Computed values

Crystal & System & Theory & Remark & Result \\
\hline
amorphous HfO$_2$ with 6.7 OH/nm² & reaction O-[C3H9Si]* + ZrCp(NMe2)3 → O-Zr(C5H5)(NMe2)2* + [C3H9Si]NMe2 (ZrCp(NMe2)3 = (cyclopentadienyl)tris(dimethylamido)zirconium) at a full inhibitor layer of (dimethylamino)trimethylsilane (bound by SiMe3(NMe2) + H* → SiC3H9* + C2H7N; 2.5 per nm²), surface cell area 1.19 nm², p = 10 Pa & transition-state theory on ωB97M-V//r²SCAN+rVV10 & not checked against measurements; a higher saddle may lie on the way; a spectator ligand has slipped on or left its metal; from a constrained structure, not a true saddle; one patch of a glass that a learned potential made; with estimated vibrations & log10 of the net rate per site in s⁻¹, ignoring competing reactions (150 °C) -28.1; log10 of the net rate per site in s⁻¹, ignoring competing reactions (250 °C) -23.8; log10 of the net rate per site in s⁻¹, ignoring competing reactions (350 °C) -20.8 \\
bare TiN(100) & reaction Mo(CO)6 → Mo(CO)5* + CO* at a full inhibitor layer of octylphosphonic acid (bound by OctPO3H2 → PC8H18O3* + ½ H2; 5.0 per nm²), 1.78 nm² cell, gas at 10 Pa & transition-state theory on rev-vdW-DF2//r²SCAN+rVV10 & not checked against measurements; a surface atom is drawn up, over an unknown barrier; from a constrained structure, not a true saddle; its electronic state is in doubt; the final products' energy is unknown; with estimated vibrations & log10 of the net rate per site in s⁻¹, ignoring competing reactions (150 °C) -71.7; log10 of the net rate per site in s⁻¹, ignoring competing reactions (250 °C) -58.4; log10 of the net rate per site in s⁻¹, ignoring competing reactions (350 °C) -49.3 \\
methylated amorphous SiO2 (a model of SiOCH), with 2.8 Si-CH3 and 1.4 OH per nm², carrying the product of O-H* + CoCp(CO)2 → O-Co(CO)2* + CpH & reaction Co(CO)2* + H2 → CoH(CO)2* + H* (with that H on an atom that held the fragment), 1.45 nm² cell, gas at 10 Pa & transition-state theory on optB88-vdW//r²SCAN+rVV10 & not checked against measurements; a structure isn't fully relaxed; one patch of a glass that a learned potential made; the product can fall back, so it assumes a further step that takes 1 s; the slab may have a lower form; with estimated vibrations & log10 of the net rate per site in s⁻¹, ignoring competing reactions (150 °C) -10.5; log10 of the net rate per site in s⁻¹, ignoring competing reactions (250 °C) -10.6; log10 of the net rate per site in s⁻¹, ignoring competing reactions (350 °C) -10.7; log10 of the net rate per site in s⁻¹, ignoring competing reactions (450 °C) -10.8 \\
bare copper(111) & reaction C5H7N2* + H2 → IMe + H* at a full inhibitor layer of 1,3-dimethylimidazol-2-ylidene (bound by IMe → C5H7N2* + ½ H2; 3.4 per nm²), surface cell area 1.48 nm², p = 10 Pa & transition-state theory on rev-vdW-DF2//r²SCAN+rVV10 & r2SCAN+rVV10 missed its lab check on layers' densities and losses; a higher saddle may lie on the way; the loss may only thin the layer & log10 of the net rate per site in s⁻¹, ignoring competing reactions (150 °C) -7.1; log10 of the net rate per site in s⁻¹, ignoring competing reactions (250 °C) -5.1; log10 of the net rate per site in s⁻¹, ignoring competing reactions (350 °C) -3.8; log10 of the net rate per site in s⁻¹, ignoring competing reactions (450 °C) -2.8 \\
bare tungsten(110) & reaction Ta(NtBu)(NMe2)3 → Ta(NtBu)(NMe2)2* + NMe2* (Ta(NtBu)(NMe2)3 = (tert-butylimido)tris(dimethylamido)tantalum) at a full inhibitor layer of aniline (bound by aniline → C6H6N* + ½ H2; 2.7 per nm²), less one molecule per cell,, surface cell area 1.48 nm², p = 10 Pa & transition-state theory on r²SCAN+rVV10 & not checked against measurements; its electronic state is in doubt; the product can fall back, so it assumes a further step that takes 1 s; with estimated vibrations & log10 of the net rate per site in s⁻¹, ignoring competing reactions (150 °C) -6.0; log10 of the net rate per site in s⁻¹, ignoring competing reactions (250 °C) -8.5; log10 of the net rate per site in s⁻¹, ignoring competing reactions (350 °C) -10.2 \\